r2SCAN meta-GGA gives TiNbFe2CoSi [Cmc21] a density of 7.21 g/cm³, an energy above competing phases of 76 meV/atom, a cohesive energy of 5.38 eV/atom and a states at Fermi level of 0.80 per eV per atom. r2SCAN meta-GGA predicts that O7PbV2 [No. 205] has a computed band gap of 2.33 eV. DD-r2SCANH with spin-orbit coupling gives InIrP4Si3 [No. 1] an excess of the least direct gap over the band gap by DD-r2SCANH of 0.19 eV. r2SCAN+rVV10 predicts that ordered FeGa2.5Al0.5 [No. 12] has a shear modulus of 78 GPa and a Young's modulus of 194 GPa. r2SCAN meta-GGA predicts that cubic antiperovskite CInNi3 has a net magnetic moment of 0.00 μB/atom. r2SCAN meta-GGA gives AlGeLaO6Sr [No. 129] a net magnetic moment of 0.00 μB/atom. r2SCAN meta-GGA predicts that L12 Pd3Sn(111) surface has a surface energy of 1.28 J/m2. HSE06 hybrid DFT predicts that orthorhombic LaYO3 [Pnma] has a net magnetic moment of 0.00 μB/atom. r2SCAN meta-GGA gives AlBeLiS4Zn [No. 7] an electronic permittivity by r2SCAN of 4.62. r2SCAN meta-GGA predicts that Ti2TaC3 [C2/m] has a shear modulus of 219 GPa and a Young's modulus of 525 GPa. DFT (PBEsol) predicts that BaPtSi(210) surface [No. 198] has a surface energy of 1.04 J/m2. a learned potential (on structures that it relaxed and DFT didn't) gives GaAlO3 [R3c] (ion: O, by: vacancy, directions: 1) a migration barrier for O by vacancies along the easiest path, by a learned potential of 1.60 eV.